DFT results

γ-titanium monohydride (P4_2/mmc), +2.4% (001) biaxial strain / r2SCAN / lowest Γ-point phonon frequency excluding acoustic modes (imaginary reported as negative) 202.0 cm^-1
Ga6P5As (Pmm2) / PBE / volume 21.3 Å^3/atom
InGaAlSb3 (P3m1) / PBEsol / heat of formation -0.09 eV atom⁻¹
phosphorus pentasulfide (Fdd2) / SevenNet-l3i5+D3(BJ) (machine-learned potential) / volume 24.3 Å^3/atom